Calculated properties

Task: estimate the LAK on r2SCAN geometries result for an O atom (bonded to 4 In at 2.11 to 2.27 Å) in amorphous In-Zn oxide (In:Zn = 1:1) (defect-free, quenched sample 7) (remark: such values missed their lab check; a learned potential made the glass; the sign means little, as η is near 1).
Answer: C_Q (e²qQ/h) of ¹⁷O 1.47 MHz

Task: estimate the LAK on r2SCAN geometries result for an O atom (bonded to 3 In and 1 Zn; 3.29 Å from the defect) at an O vacancy with one H 3.8 Å away (charge -1; as H on metal; the missing O was bonded to 3 In and 1 Zn; the metals nearest to the vacant site are Zn at 1.8 Å, In at 1.8 Å, In at 2.2 Å, Zn at 2.9 Å and In at 3.2 Å) in non-crystalline In-Zn oxide of metal composition In:Zn = 2:1 (remark: such values missed their lab check; a learned potential made the glass; it may ionize in a larger cell; metals trap two of the electrons, and in HSE06 such forms are almost never as stable as charge +1).
Answer: C_Q (e²qQ/h) of ¹⁷O -1.03 MHz

Q: What does B3LYP-D4/C-PCM give for the first intermediate in the aqueous cleavage of the Si-O bond of Si(NH2)3-OSiH3 (a cluster model of silicon oxynitride) by H2PO4⁻ (3 further explicit waters, etchant at 1 mol/L, associative path; at this point: adduct)?
A: The Si–O(leaving group) distance is 1.674 angstrom.

Task: estimate the transition-state theory on RPBE//r2SCAN+rVV10 result for the etch step (*N)2(*NH)Si(OH) + HF(g) + NH3(g) → (*N)2SiF(OH)···*NH2 + NH3(g) (HF adding across the Si-N back bond (to *NH), with NH3 as the proton's relay) on (0001) surface of β-Si3N4 terminated by OH (6.0 nm⁻²) and NH (6.0 nm⁻²) (cell area 1.50 nm²) (remark: r2SCAN+rVV10 missed its lab check on barriers; a higher saddle may lie on the way; a lower path may exist; a proton is already shared or passed in the adsorbed state; the products lie above the transition state; the saddle covers only a later part of the step; the surface is metastable, as it has a lower form).
Answer: log10 k (k in s⁻¹, reaction from the adsorbed state, 25 °C) -15.2, log10 k (k in s⁻¹, reaction from the adsorbed state, 250 °C) -3.1 and log10 k (k in s⁻¹, reaction from the adsorbed state, 600 °C) 3.4

Task: estimate the CCSD(T)//ωB97X-D3(BJ) result for the ligand redistribution WOF4(g) + SiH(CH3)3(g) → WH(O)F3(g) + SiF(CH3)3(g) (remark: not checked against measurements).
Answer: enthalpy of reaction at 298 K -23.4 kJ mol⁻¹

Q: What does RPBE-D3//r2SCAN+rVV10 give for the BCl3/GaSb(110) adsorption system with a bare substrate (coverage 0.63 × 10¹⁴ cm⁻², molecular state) (remark: the same calculation in r2SCAN+rVV10 missed its lab check)?
A: The adsorption energy, defined as E(adsorbate/surface) − E(surface) − E(free adsorbate) is -0.64 eV.

Task: estimate the r2SCAN+rVV10 result for an isolated Cu adatom on Al(111) with 25% Pd in the top layer (remark: the added element's arrangement is assumed).
Answer: distance to the closest Al atom at the transition state for the easiest surface hop 2.32 angstrom, height above the topmost atom of the clean surface at the saddle point of the lowest-barrier hop 1.64 angstrom and unsigned Hirshfeld spin moment of the adatom in the transition state for the easiest hop 0.00 Bohr magnetons

Task: estimate the HSE06 ΔSCF on r2SCAN+rVV10 geometries result for a Cl atom (bonded to Al) of intact adsorbed AlCl3 on clean GaN(10-10) slab (coverage 1.01 × 10¹⁴ cm⁻²) (remark: not checked against measurements; at best metastable, as a reacted form is lower).
Answer: Cl 2p3/2 BE shift (reference: Cl attached to Al in AlCl3 vapor) -2.39 eV

Task: estimate the rev-vdW-DF2//r2SCAN+rVV10 result for the reaction H* + H* → H2(g) (recombinative desorption) at facing atoms of two dimer rows (Ge-H and Sn-H) on hydrogen-passivated germanium (001) surface with 2×1 periodicity (2.56 nm² supercell) (remark: r2SCAN+rVV10 missed its lab check on barriers).
Answer: forward activation energy 1.33 eV and reverse barrier from the adsorbed products 0.27 eV

Task: estimate the PBEsol (partly with r2SCAN force constants) + T-matrix and Boltzmann transport result for substitutional W on the Al site in w-AlN (1 × 10²⁰ cm⁻³ defects in the +2 charge state, 1 unpaired electron each, excluding scattering by free carriers) (remark: the same calculation in r2SCAN missed its lab check on dopants that give free carriers; leaves out scattering by the defect's spin or reorientation; from a small supercell, whose images affect the defect strongly; the force constants are rough; sensitive to a small gap between the defect's levels).
Answer: average phonon-defect scattering rate at 2 THz due to the mass difference only 9.1 ns⁻¹, average phonon-defect scattering rate at 3 THz due to the mass difference only 190 ns⁻¹, average phonon-defect scattering rate at 4 THz due to the mass difference only 420 ns⁻¹, average phonon-defect scattering rate at 6 THz due to the mass difference only 72 ns⁻¹, average phonon-defect scattering rate at 8 THz due to the mass difference only 65 ns⁻¹ and average phonon-defect scattering rate at 12 THz due to the mass difference only 72 ns⁻¹

Task: estimate the G0W0@ωB97X-D3(BJ)//ωB97X-D3(BJ) result for gaseous NiCl2(cod) (name: dichloro(1,5-cyclooctadiene)nickel) (remark: not checked against measurements).
Answer: electron binding energy of occupied level 31, numbered downward from the highest with degenerate levels taken together 15.6 eV, electron binding energy of occupied level 32, numbered downward from the highest with degenerate levels taken together 15.7 eV, electron binding energy of occupied level 33, numbered downward from the highest with degenerate levels taken together 16.5 eV, electron binding energy of occupied level 34, numbered downward from the highest with degenerate levels taken together 17.4 eV, electron binding energy of occupied level 35, numbered downward from the highest with degenerate levels taken together 18.3 eV and electron binding energy of occupied level 36, numbered downward from the highest with degenerate levels taken together 19.1 eV

Task: estimate the r2SCAN+rVV10 on rescaled rev-vdW-DF2 geometries result for one zinc atom incorporated substitutionally on the silicon sublattice of TiSi2 (C54 phase) 4.6 Å below the Si/Ti-terminated (131) surface (axis convention a < b < c) (remark: the same calculation in rev-vdW-DF2 missed its lab check on pure metals).
Answer: substitution energy of Zn for Si relative to bulk Zn and bulk Si 1.09 eV

Task: estimate the r2SCAN on HSE06 geometries result for substitutional Y on the Zr site in zircon-type ZrSiO4 (charge 0, spin 1/2, about C1 symmetry, nucleus: Y with 8 O at 2.22 to 2.39 Å, part of the defect, 4.83 Å from the atom with the most spin) (remark: the defect's images may have set the spin's place; the isotropic part lacks core polarization).
Answer: ⁸⁹Y Fermi contact coupling a_iso -1.79 MHz and A_dip(⁸⁹Y) (A∥ = A_iso + 2A_dip) -0.94 MHz

Task: estimate the DD-r2SCAN + one-dimensional multiphonon theory with HSE06 coupling result for the Ge vacancy paired with substitutional P on the Ge site in zinc-blende SiGe (alloy with ordered site occupancy, spin-only moment 0 μ_B at charge state +1, 1 μ_B at charge state 0, higher-energy metastable configuration at charge state 0) (remark: the same atoms are lower as another defect; such values missed their lab check badly, and real capture can be far faster).
Answer: direct MPE hole capture cross section at 300 K (initial charge 0) 6.2e-14 cm²

Q: What does r2SCAN meta-GGA give for a substitutional Sn impurity paired with a substitutional N impurity in diamond-cubic Ge (net magnetization 0 μB (q = +1), 1 μB (q = 0)) (remark: depends on the cell's size)?
A: The mass-weighted lattice relaxation ΔQ between the +1 and 0 charge states is 0.82 amu^½ Å and the maximum atomic displacement between charge states +1 and 0 is 0.02 angstrom.

Q: What does HSE06 hybrid DFT give for substitutional Ir on the Si site in 3C-SiC (3C polytype, charge 0, spin 1/2, about Cs symmetry, nucleus: Ir with 4 C at 1.99 to 2.00 Å, part of the defect and with the most spin) (remark: transition-metal guests' couplings missed their lab check; probably depends on the cell's size; the orbital term is left out, and may be large; the isotropic part lacks core polarization; in a test radical the isotropic part was over 25% off the all-electron value)?
A: The anisotropic ¹⁹³Ir hyperfine constant b (A∥ = a + 2b) is 13.3 MHz.

Task: estimate the RPBE result for P_Si at the CoSi2(111)/3C-SiC(111) coincidence interface with Si termination on both sides (1 solute per 1.10 nm², 9:13 surface unit cell match, twist angle 13.9°, SiC strain 1.5% and 1.5%) (remark: not checked against measurements; an idealized interface, with no sites tried inside the SiC).
Answer: E_seg at the most stable segregation site, relative to a substitutional site in bulk CoSi2 (negative if bound) -0.62 eV

Task: estimate the HSE06 hybrid DFT result for an O-vacancy defect with H and F added, near the a-Al2O3/a-InGaZnO4 heterointerface (within non-crystalline Al2O3, 5.1 Å from interface no. 1) (remark: one site in one model; a nearby site is lower; a lower state of another sort isn't counted; a lower structure may be missing; not checked against measurements).
Answer: passivation reaction energy (exothermic negative), chemical potentials from H2 and F2 molecules, Fermi level at midgap of amorphous InGaZnO4 -5.81 eV and energy of passivation by HF (exothermic if negative), Fermi level at gap centre of amorphous InGaZnO4 -2.91 eV

Q: What does harmonic transition-state theory on RPBE//rev-vdW-DF2 give for the reaction NiCp(NO)* → Ni(cyclo[CCHCHCHCH])(NO)* + H* on Al/Ni-terminated NiAl(110) precovered with 6.4 CH3 per nm² (supercell area of 0.94 nm²) (remark: the layer rearranges into a higher form than its reference, and a lower one may exist; may be too fast, as any rise to the separated fragments isn't counted)?
A: The log10 of the reactive sticking probability at 300 °C, assuming no blocking by the layer is -32.5.

Q: What does LAK on r2SCAN geometries give for an O atom (bonded to 3 In; 3.43 Å from the defect) at interstitial H (charge -1; as a hydroxyl; nearest metals In at 2.4 Å, In at 2.7 Å, In at 2.7 Å, In at 3.0 Å and Ga at 3.2 Å) in amorphous In-Ga-Zn-O (In:Ga:Zn = 3:1:1) (remark: such values missed their lab check; a learned potential made the glass; the structure isn't a minimum in HSE06; it may ionize in a larger cell; metals trap two of the electrons, and in HSE06 such forms are almost never as stable as charge +1)?
A: The C_Q (e²qQ/h) of ¹⁷O is 3.33 MHz.

Task: estimate the DFT (PBEsol) result for Ru45Al30C25 in amorphous form (prepared by the melt-quenching technique) (remark: some light atoms bonded to each other; a learned potential made the glass).
Answer: C-to-closest-C separation (typ.) 2.89 angstrom, typical separation between each C atom and its closest Al atom 2.23 angstrom, typical separation between each C atom and its closest Ru atom 2.00 angstrom, Al-to-closest-Al separation (typ.) 2.73 angstrom, typical separation between each Al atom and its closest Ru atom 2.49 angstrom and Ru-to-closest-Ru separation (typ.) 2.70 angstrom

Task: estimate the r2SCAN-D4/SMD//B3LYP-D4 result for Si(OH)F2-NHSiH3 + HO2⁻ (O-O intact) in aqueous solution, Si-N bond cleavage (silicon nitride cluster model) (3 additional explicit water molecules, 1 M etchant, associative mechanism) (remark: this method missed its lab check; a deeper minimum may come first, from which it would be higher; ωB97M-V's Si-N barriers are far below those from measured etch rates).
Answer: Gibbs free energy barrier at 25 °C (largest rise from the reactants or any preceding minimum) 39.3 kJ mol⁻¹ and log10 of the Eyring rate constant per bond (s⁻¹) at 25 °C and 1 M etchant 5.9

Q: What does rev-vdW-DF2 give for H_ad on TaSi2(10-12) (Si termination) (most favorable site of the most weakly adsorbed atom at a surface coverage of 9.8 H atoms per nm² (10 per supercell), the rest left on the surface) (remark: metastable, as a structure with another adatom moved lies lower)?
A: The maximum host-atom displacement induced by all H atoms in the cell is 0.22 angstrom and the substrate deformation energy per supercell caused by all its H atoms is 0.97 eV.

Q: What does HSE06 hybrid DFT give for La on Al's site next to interstitial O in α-Al2O3 [R-3c] (charge +1, spin 1/2, about C1 symmetry, nucleus: O with 3 Al at 1.84 to 1.95 Å and 1 La at 2.52 Å, 3.34 Å from the atom with the most spin)?
A: The net p-electron spin within the atom's projector augmented-wave sphere is 0.045 electrons.

Task: estimate the r2SCAN+rVV10 result for one H2O molecule in amorphous La2Si2O7 (remark: not checked against measurements; a learned potential made the glass; for the intact gas, which may also react with the glass; in some cells what the saddle joins is unconfirmed, or the barrier is only a lower bound for its path, or a lower path may be missing, or counted from a lower form of the glass, or a lower site may be missing, or the energy may include a settling of the glass).
Answer: median migration energy Em of 5 model cells (deepest site to the peak of the lowest-barrier path across the glass) 1.87 eV and E_diff incl. ZPE (top of easiest path through the glass vs. lowest site, median of 5 cells) 1.86 eV

Q: What does rev-vdW-DF2 give for the reaction Al(hfac)Cl2* → AlCl2* + hfac* on Al/Cu-terminated η2-CuAl(001) (axes b < c < a) (hfac: hexafluoroacetylacetonate) (remark: this method missed its lab check)?
A: The intrinsic activation energy of the surface step, from the adsorbed reactant is 1.51 eV and the saddle-point energy with respect to the gaseous reactant is -1.63 eV.

Q: What does r2SCAN meta-GGA give for Sn on In's site next to interstitial H in zinc-blende InP [F-43m] (charge 0, C3v symmetry, local vibrational mode: the 3rd highest of 4, mostly of atoms other than the defect's H, 2-fold degenerate) (remark: may lie within the host's longitudinal optical band)?
A: The harmonic wavenumber is 354 cm⁻¹ and the harmonic mode frequency ω (64-site supercell, Brillouin zone sampled at one point) is 352 cm⁻¹.

Q: What does r2SCAN+rVV10 give for Pd_5 cluster on monolayer MoTe2 (most stable structure located, not reacted with the substrate) (remark: this method missed its lab check; rests on an intact structure that is metastable against reacting with the surface)?
A: The single-atom removal energy, referenced to an isolated adatom on the surface is 0.41 eV and the energy to split into supported clusters of 3 and 2 atoms is 0.90 eV.

Task: estimate the DFT-LDA result for Pca2₁ HfO2 with Mg on 3.12% and Nb on 6.25% of the cation sites (stress-free, one Hf29Nb2MgO64 SQS, monodomain, 1 = long axis, 3 = polarization direction with fluorite as the nonpolar reference) (remark: not checked against measurements).
Answer: e33 -1.48 C m⁻², e31 -1.40 C m⁻², e32 -1.40 C m⁻², e15 -0.18 C m⁻² and e24 0.72 C m⁻²

Q: What does r2SCAN meta-GGA give for O at a vacancy of Pd near Pd on Al's site in Al3Pd2 [P-3m1, trigonal] (replacing one 1a Al atom) (remark: not checked against measurements; probably only metastable against splitting into two defects)?
A: The E_f − E_f(O_i–V_Al), with V_Al on the 1a site is -0.47 eV.

Q: What does DD-RSH-CAM give for substitutional Fe on the Ti site in tetragonal TiBaO3 (remark: the perfect host is probably unstable at 0 K; a charge may not be stable; this method missed its lab check on levels)?
A: The zero-phonon line (ZPL) for electron capture at q = 0 is 3.30 eV, the dFC (electron capture, initial charge state 0) is 1.12 eV, the ⟨ħω⟩ (e⁻ capture, initial q = 0) is 57 meV, the S (Huang–Rhys, lower bound) for e⁻ capture at q = 0 is 19.8, the classical barrier for nonradiative electron capture in the 0 charge state is 1.05 eV and the photoluminescence peak energy for radiative recombination of a conduction-band electron with the defect in charge state 0 is 2.17 eV.

Q: What does DD-PBE0 on HSE06 geometries give for Al on Hf's site next to Sc on Hf's site in monoclinic HfO2 [P21/c] (charge -1, spin 1/2, about C1 symmetry, nucleus: Hf with 7 O at 2.07 to 2.22 Å, 3.14 Å from the atom with the most spin) (remark: this charge is never the stable one; the isotropic part lacks core polarization)?
A: The isotropic hyperfine coupling constant of ¹⁷⁷Hf is -7.27 MHz and the ¹⁷⁷Hf dipolar HFC A_dip (A∥ = A_iso + 2A_dip) is -0.30 MHz.